Simulation summary

At the HSE06 + spin-orbit coupling level, electrons in Li2HfO3 in C2/c shows a Seebeck coefficient α for a doping density of 1e+18/cm³ at 600 K of -585 μV/K, a Seebeck coefficient α for a doping density of 1e+19/cm³ at 600 K of -389 μV/K, a Seebeck coefficient α for a doping density of 1e+20/cm³ at 600 K of -212 μV/K and a Seebeck coefficient α for a doping density of 1e+21/cm³ at 600 K of -94 μV/K. At the r2SCAN + spin-orbit coupling level, electrons in LiCa2SiN3 in P21/c shows a Seebeck coefficient α for a doping density of 1e+18/cm³ at 600 K of -703 μV/K, a Seebeck coefficient α for a doping density of 1e+19/cm³ at 600 K of -504 μV/K, a Seebeck coefficient α for a doping density of 1e+20/cm³ at 600 K of -307 μV/K and a Seebeck coefficient α for a doping density of 1e+21/cm³ at 600 K of -118 μV/K. According to r2SCAN + spin-orbit coupling, holes in K3Cu3As2 in R-3m (remark: The undoped crystal's own electrons and holes change the coefficient by 10 μV/K or more up to 10¹⁸ per cm³ at 900 K, and the second set's often at heavier doping and lower temperature too. Those values hang on the gap, and on giving electrons and holes the same relaxation time. r2SCAN usually makes a gap too narrow. HSE06 gives these bands a gap of 2.04 eV) has a Seebeck coefficient α for a doping density of 1e+18/cm³ at 600 K of 730 μV/K, a Seebeck coefficient α for a doping density of 1e+19/cm³ at 600 K of 532 μV/K, a Seebeck coefficient α for a doping density of 1e+20/cm³ at 600 K of 340 μV/K and a Seebeck coefficient α for a doping density of 1e+21/cm³ at 600 K of 170 μV/K. According to HSE06 + spin-orbit coupling, electrons in Sr2ZnP2 in Cmc21 has a Seebeck coefficient α for a doping density of 1e+18/cm³ at 600 K of -526 μV/K, a Seebeck coefficient α for a doping density of 1e+19/cm³ at 600 K of -330 μV/K, a Seebeck coefficient α for a doping density of 1e+20/cm³ at 600 K of -153 μV/K and a Seebeck coefficient α for a doping density of 1e+21/cm³ at 600 K of -62 μV/K. According to HSE06 + spin-orbit coupling, electrons in Y2SnF8 in C2/m has a Seebeck coefficient α for a doping density of 1e+18/cm³ at 600 K of -638 μV/K, a Seebeck coefficient α for a doping density of 1e+19/cm³ at 600 K of -441 μV/K, a Seebeck coefficient α for a doping density of 1e+20/cm³ at 600 K of -251 μV/K and a Seebeck coefficient α for a doping density of 1e+21/cm³ at 600 K of -118 μV/K. At the HSE06 + spin-orbit coupling level, electrons in Rh6Sn5B2 in P-62m shows a Seebeck coefficient α for a doping density of 1e+18/cm³ at 600 K of 6 μV/K, a Seebeck coefficient α for a doping density of 1e+19/cm³ at 600 K of 6 μV/K, a Seebeck coefficient α for a doping density of 1e+20/cm³ at 600 K of 5 μV/K and a Seebeck coefficient α for a doping density of 1e+21/cm³ at 600 K of -1 μV/K. At the r2SCAN + spin-orbit coupling level, holes in Sr4AsNTe in Cmcm (remark: The undoped crystal's own electrons and holes change the coefficient by 10 μV/K or more up to 10¹⁸ per cm³ at 600 K and up to 10¹⁹ at 900 K, and the second set's often at heavier doping and lower temperature too. Those values hang on the gap, and on giving electrons and holes the same relaxation time. r2SCAN usually makes a gap too narrow. HSE06 gives these bands a gap of 1.13 eV) shows a Seebeck coefficient α for a doping density of 1e+18/cm³ at 600 K of 599 μV/K, a Seebeck coefficient α for a doping density of 1e+19/cm³ at 600 K of 412 μV/K, a Seebeck coefficient α for a doping density of 1e+20/cm³ at 600 K of 225 μV/K and a Seebeck coefficient α for a doping density of 1e+21/cm³ at 600 K of 79 μV/K. At the HSE06 + spin-orbit coupling level, holes in Zr3Pd4Bi4 in I-42m shows a Seebeck coefficient α for a doping density of 1e+18/cm³ at 600 K of 478 μV/K, a Seebeck coefficient α for a doping density of 1e+19/cm³ at 600 K of 456 μV/K, a Seebeck coefficient α for a doping density of 1e+20/cm³ at 600 K of 266 μV/K and a Seebeck coefficient α for a doping density of 1e+21/cm³ at 600 K of 108 μV/K. According to HSE06 + spin-orbit coupling, electrons in YMgGa in P-62m has a Seebeck coefficient α for a doping density of 1e+18/cm³ at 600 K of -22 μV/K, a Seebeck coefficient α for a doping density of 1e+19/cm³ at 600 K of -23 μV/K, a Seebeck coefficient α for a doping density of 1e+20/cm³ at 600 K of -25 μV/K and a Seebeck coefficient α for a doping density of 1e+21/cm³ at 600 K of -39 μV/K. According to HSE06 + spin-orbit coupling, holes in SrIr2B2 in Fddd has a Seebeck coefficient α for a doping density of 1e+18/cm³ at 600 K of 17 μV/K, a Seebeck coefficient α for a doping density of 1e+19/cm³ at 600 K of 17 μV/K, a Seebeck coefficient α for a doping density of 1e+20/cm³ at 600 K of 18 μV/K and a Seebeck coefficient α for a doping density of 1e+21/cm³ at 600 K of 32 μV/K. According to r2SCAN + spin-orbit coupling, electrons in ScSb3S6 in P21/m (remark: The undoped crystal's own electrons and holes change the coefficient by 10 μV/K or more up to 10¹⁸ per cm³ at 900 K, and the second set's often at heavier doping and lower temperature too. Those values hang on the gap, and on giving electrons and holes the same relaxation time. r2SCAN usually makes a gap too narrow. HSE06 gives these bands a gap of 1.38 eV) has a Seebeck coefficient α for a doping density of 1e+18/cm³ at 600 K of -575 μV/K, a Seebeck coefficient α for a doping density of 1e+19/cm³ at 600 K of -377 μV/K, a Seebeck coefficient α for a doping density of 1e+20/cm³ at 600 K of -183 μV/K and a Seebeck coefficient α for a doping density of 1e+21/cm³ at 600 K of -44 μV/K. According to HSE06, holes in Tm2S3 in R-3c has a Seebeck coefficient α for a doping density of 1e+18/cm³ at 600 K of 690 μV/K, a Seebeck coefficient α for a doping density of 1e+19/cm³ at 600 K of 493 μV/K, a Seebeck coefficient α for a doping density of 1e+20/cm³ at 600 K of 302 μV/K and a Seebeck coefficient α for a doping density of 1e+21/cm³ at 600 K of 141 μV/K.